DFT results

[LAK on r2SCAN geometries] amorphous InGaZnO4 (a-InGaZnO4), O atom (bonded to 2 In and 1 Zn; 3.92 Å from the defect) at interstitial H (charge +1; as a hydroxyl; nearest metals In at 2.5 Å, In at 2.7 Å, Ga at 2.7 Å, Ga at 2.9 Å and In at 3.1 Å) (remark: such values missed their lab check; a learned potential made the glass): ¹⁷O quadrupolar coupling constant C_Q = 5.31 MHz